formula; symmetry; case; theory; remark; result
VAl3; I4/mmm; TiAl3 prototype, Pearson symbol tI8; GGA-PBEsol; not checked against measurements; "unbound Schottky defect formation energy per f.u. 6.74 eV; antisite defect pair formation energy in the dilute limit, without binding energy 3.15 eV; aluminum vacancy-interstitial pair formation energy, defects far apart 6.82 eV; vanadium vacancy-interstitial pair formation energy, defects far apart 6.02 eV"
TiSi2; Fddd; a < b < c; GGA-PBEsol; not checked against measurements; "unbound Schottky defect formation energy per f.u. 7.99 eV; antisite defect pair formation energy in the dilute limit, without binding energy 5.35 eV; titanium vacancy-interstitial pair formation energy, defects far apart 6.62 eV; silicon vacancy-interstitial pair formation energy, defects far apart 5.20 eV"